Simulation summary

## TaS2(0001)/PtIn2(111) junction, lattice match 2
r2SCAN+rVV10 results
work per unit area to separate the interface into two free surfaces: 1.04 J m-2
closest atomic contact across the interface: 2.58 Å
junction contact potential: 1.84 eV